{"formula": "trigonal Ba3HfFe2O9", "sg": "P-3m1, trigonal", "case": "neutral V_O defect (next to 1 Fe and 1 Hf), 30-atom cell", "xc": "r2SCAN", "total spin moment ms of the cell [μ_B]": 17.93, "largest local magnetic moment (spin contribution) [μ_B]": 3.969}
{"formula": "orthorhombic AlPO4 (aluminium phosphate)", "sg": "Cmcm, orthorhombic", "case": "Sn_P defect, 1 in 8", "xc": "PBEsol", "total spin moment ms of the cell [μ_B]": 1, "largest local magnetic moment (spin contribution) [μ_B]": 0.273}
{"formula": "MnFe2Al", "sg": "I4/mmm", "case": "As substituting for Al, 1 in 8", "xc": "r2SCAN", "remark": "doubtful: the moment doesn't fit the electron count, so bands are partly filled on this k-mesh", "total spin moment ms of the cell [μ_B]": 1.831, "largest local magnetic moment (spin contribution) [μ_B]": 3.212}
{"formula": "GaAl3N4", "sg": "P-4m2", "case": "Hg substituting for Al (site 2 of 2), 1 in 24", "xc": "LDA", "total spin moment ms of the cell [μ_B]": 1.001, "largest local magnetic moment (spin contribution) [μ_B]": 0.113}
{"formula": "monoclinic Na2HOBr", "sg": "P21/m, monoclinic", "case": "neutral V_Na defect (4-fold site), 30-atom cell", "xc": "GAM", "remark": "doubtful: the moment doesn't fit the electron count, so bands are partly filled on this k-mesh", "total spin moment ms of the cell [μ_B]": 0.667, "largest local magnetic moment (spin contribution) [μ_B]": 0.186}
{"formula": "CuRhF6", "sg": "R-3", "case": "Bi substituting for Rh, 1 in 4", "xc": "TASK", "total spin moment ms of the cell [μ_B]": 8, "largest local magnetic moment (spin contribution) [μ_B]": 0.932}
{"formula": "SrCuBiS3", "sg": "Cmcm", "case": "neutral Bi vacancy, 36-atom cell", "xc": "r²SCAN+rVV10", "remark": "doubtful: the moment doesn't fit the electron count, so bands are partly filled on this k-mesh", "total spin moment ms of the cell [μ_B]": 2.882, "largest local magnetic moment (spin contribution) [μ_B]": 0.237}
{"formula": "orthorhombic ordered ZnS0.25Se0.25Te0.5", "sg": "Pmm2, orthorhombic", "case": "neutral Te_Zn defect (next to 2 Se and 2 Te), 32-atom cell", "xc": "MGGAC", "total spin moment ms of the cell [μ_B]": 1.988, "largest local magnetic moment (spin contribution) [μ_B]": 0.614}
{"formula": "pyrite-type zinc peroxide", "case": "In_Zn defect, 1 in 16", "xc": "rev-vdW-DF2", "total spin moment ms of the cell [μ_B]": 1, "largest local magnetic moment (spin contribution) [μ_B]": 0.397}
{"formula": "trigonal BeZn3Te4", "sg": "P3m1, trigonal", "case": "B_Be defect, 1 in 4", "xc": "HSEsol", "remark": "doubtful", "total spin moment ms of the cell [μ_B]": 0.500, "largest local magnetic moment (spin contribution) [μ_B]": 0.119}
{"formula": "AgMnBr3", "sg": "C2/m", "case": "Hg substituting for Ag, 16.7% Hg", "xc": "mTASK", "total spin moment ms of the cell [μ_B]": 29, "largest local magnetic moment (spin contribution) [μ_B]": 4.663}
{"formula": "tetragonal Cs3CdH5", "sg": "I4/mcm, tetragonal", "case": "Cu_Cd defect, 1 in 4", "xc": "LDA", "remark": "doubtful: the moment doesn't fit the electron count, so bands are partly filled on this k-mesh", "total spin moment ms of the cell [μ_B]": 0.889, "largest local magnetic moment (spin contribution) [μ_B]": 0.294}
{"formula": "lithium niobite (LiNbO2)", "case": "B_O defect, 1 in 16", "xc": "vdW-DF-cx", "remark": "doubtful: the moment doesn't fit the electron count, so bands are partly filled on this k-mesh", "total spin moment ms of the cell [μ_B]": 0.527, "largest local magnetic moment (spin contribution) [μ_B]": 0.130}
{"formula": "hexagonal VSe2 (vanadium diselenide)", "sg": "P-6m2, hexagonal", "case": "S_Se defect (site 1 of 4), 1 in 24", "xc": "HISS", "total spin moment ms of the cell [μ_B]": 12, "largest local magnetic moment (spin contribution) [μ_B]": 1.359}
{"formula": "CaTiO3", "sg": "Imma", "case": "N substituting for O (4-fold site), 1 in 24", "xc": "r2SCAN", "total spin moment ms of the cell [μ_B]": 1, "largest local magnetic moment (spin contribution) [μ_B]": 0.646}
{"formula": "triclinic H4MnPO5F", "sg": "P-1, triclinic", "case": "neutral V_H defect (site 4 of 4), 24-atom cell", "xc": "LDA+U", "total spin moment ms of the cell [μ_B]": 9, "largest local magnetic moment (spin contribution) [μ_B]": 4.653}
{"formula": "KNaPb2Br6", "sg": "R3", "case": "Sb substituting for Pb (site 1 of 2), 1 in 6", "xc": "LDA", "total spin moment ms of the cell [μ_B]": 1, "largest local magnetic moment (spin contribution) [μ_B]": 0.660}
{"formula": "hcp cobalt", "sg": "P63/mmc, hexagonal", "case": "As_Co defect, 1 in 36", "xc": "r2SCAN", "remark": "doubtful", "total spin moment ms of the cell [μ_B]": 60.37}
{"formula": "cubic CaMnF6", "sg": "Fm-3m, cubic", "case": "Ga_Mn defect, 1 in 4", "xc": "SCAN", "remark": "doubtful: the moment doesn't fit the electron count, so bands are partly filled on this k-mesh", "total spin moment ms of the cell [μ_B]": 9.575, "largest local magnetic moment (spin contribution) [μ_B]": 2.639}
{"formula": "In2S2Se", "case": "Sb_Se defect in a sheet, 25% Sb", "xc": "PBEsol+D3(BJ)", "remark": "doubtful", "total spin moment ms of the cell [μ_B]": 0.313, "largest local magnetic moment (spin contribution) [μ_B]": 0.056}
{"formula": "trigonal SrFeO6I", "sg": "P312, trigonal", "case": "Te_I defect, 1 in 6", "xc": "r²SCAN+rVV10", "remark": "not the ground state", "total spin moment ms of the cell [μ_B]": 29, "largest local magnetic moment (spin contribution) [μ_B]": 4.049}
{"formula": "monoclinic In7N2P3As2", "sg": "Cm, monoclinic", "case": "Sn_As defect (site 1 of 2), 25% Sn", "xc": "r²SCAN+D3(BJ)-ATM", "remark": "doubtful", "total spin moment ms of the cell [μ_B]": 0.330, "largest local magnetic moment (spin contribution) [μ_B]": 0.093}
{"formula": "LiNbO3-type zinc metastannate", "sg": "R3c, rhombohedral", "case": "Ru_Sn defect, 1 in 8", "xc": "r2SCAN", "total spin moment ms of the cell [μ_B]": 2}
{"formula": "Sr-åkermanite (strontium magnesium disilicate)", "sg": "P-421m, tetragonal", "case": "Au_Mg defect, 1 in 4", "xc": "LMBJ", "total spin moment ms of the cell [μ_B]": 1, "largest local magnetic moment (spin contribution) [μ_B]": 0.512}